Calculated properties

Within r²SCAN+rVV10, MgSnN2 in R-3m is found to have an enthalpy of formation of -0.52 eV per atom.
Within r2SCAN, the (1-21) surface of Ag8BiGa7Se8S8 in P1 is found to have a surface formation energy of 0.34 J m⁻².
Within r2SCAN, La₃SbN₂ in P3̄m1 is found to have a net magnetic moment μ of 0.00 μB/atom.
Within r²SCAN+rVV10, Ta₅S₈ in C2/m is found to have a density of 8.26 g cm⁻³, an energy relative to the most stable decomposition products of 35 meV/atom, an atomisation energy per atom of 6.32 eV per atom and a D(EF) of 0.19 per eV per atom.